Simulation summary

r2SCAN+U gives FeRuF8 in C2/m a magnetic moment of 0.00 μ_B/atom.
r2SCAN meta-GGA gives Li3AsF6 in P1, no. 1 a magnetic moment of 0.00 μ_B/atom.
DFT (PBE) gives copper manganese sulfide (CuMnS2) in Pna21, no. 33 a magnetic moment of 1.00 μ_B/atom.
r2SCAN meta-GGA predicts that Hg2ReF6 in C2/m has a magnetic moment of 0.00 μ_B/atom.
DFT (PBE) gives cesium titanium tungsten nitride (Cs2TiWN4) in I-4, no. 82 a magnetic moment of 0.00 μ_B/atom.
r2SCAN+U predicts that lithium cobalt niobium oxide (LiCoNbO4) in P4122, no. 91 has a magnetic moment of 0.00 μ_B/atom.
r2SCAN meta-GGA gives cubic perovskite CaCoO3 a magnetic moment of 0.55 μ_B/atom.
DFT (PBE) gives beryllium boride (Be5B2) in I41/amd, no. 141 a magnetic moment of 0.00 μ_B/atom.
HSEsol gives NbS2Cl2 in C2/m, no. 12 a magnetic moment of 0.00 μ_B/atom.
r2SCAN+rVV10 predicts that scheelite-type barium tungsten oxide has a magnetic moment of 0.00 μ_B/atom.
DFT (PBE) predicts that Na2(OH)I in Cmcm, no. 63 has a magnetic moment of 0.00 μ_B/atom.
r2SCAN meta-GGA predicts that intermetallic Hf3MoRe5 in P-3m1, no. 164 has a magnetic moment of 0.00 μ_B/atom.
r2SCAN+rVV10 gives Fr4SnTe2Se in Cm, no. 8 a magnetic moment of 0.00 μ_B/atom.
r2SCAN+rVV10 predicts that lithium metaborate in P2/c, no. 13 has a magnetic moment of 0.00 μ_B/atom.
r2SCAN meta-GGA gives Si2O3Br2 in I213, no. 199 a magnetic moment of 0.00 μ_B/atom.
r2SCAN+U gives lead cobalt titanium oxide (Pb2CoTiO6) in I4mm, no. 107 (remark: the magnetic order is undecided) a magnetic moment of 0.00 μ_B/atom.
r2SCAN meta-GGA gives Ca2HgTeO6 in P21/c a magnetic moment of 0.00 μ_B/atom.
r2SCAN+rVV10 gives NbMoSe2I2 in Imm2, no. 44 a magnetic moment of 0.00 μ_B/atom.
r2SCAN meta-GGA gives NaMnO2 in C2/c a magnetic moment of 0.00 μ_B/atom.
DFT (PBE) gives lanthanum copper oxytelluride in P4/nmm, no. 129 a magnetic moment of 0.00 μ_B/atom.
r2SCAN meta-GGA predicts that rubidium dysprosium copper selenide (Rb2DyCuSe3) in P63/mmc, no. 194 (remark: 4f moments left out) has a magnetic moment of 0.00 μ_B/atom.
r2SCAN+D4 predicts that S4I in P21, no. 4 has a magnetic moment of 0.00 μ_B/atom.
r2SCAN+rVV10 gives potassium lead selenide (K2Pb2Se3) in I213, no. 199 a magnetic moment of 0.00 μ_B/atom.
r2SCAN+U predicts that lithium nickel ruthenium oxide (Li2Ni3RuO8) in C2/m, no. 12 (remark: the magnetic order is undecided) has a magnetic moment of 0.14 μ_B/atom.
r2SCAN meta-GGA gives cesium iron gold oxide (Cs2Fe2AuO3) in P63, no. 173 (remark: the magnetic order is undecided) a magnetic moment of 0.00 μ_B/atom.
r2SCAN meta-GGA predicts that lanthanum platinum germanide (LaPtGe2) in Cmcm, no. 63 has a magnetic moment of 0.00 μ_B/atom.
r2SCAN meta-GGA predicts that lithium palladium fluoride (LiPd2F5) in P21/m, no. 11 has a magnetic moment of 0.00 μ_B/atom.
HSE06 hybrid DFT gives dilithium tungstate in P21/c, no. 14 a magnetic moment of 0.00 μ_B/atom.
r2SCAN+rVV10 predicts that KFe(CN)3 in Fm-3m, no. 225 has a magnetic moment of 0.00 μ_B/atom.
r2SCAN+rVV10 predicts that BiReO4 in Cmcm has a magnetic moment of 0.00 μ_B/atom.
r2SCAN meta-GGA predicts that samarium magnesium nitride (SmMg3N3) in R3m, no. 160 (remark: 4f moments left out) has a magnetic moment of 0.00 μ_B/atom.
r2SCAN meta-GGA gives sodium bismuth oxide (Na5BiO4) in P-1, no. 2 a magnetic moment of 0.00 μ_B/atom.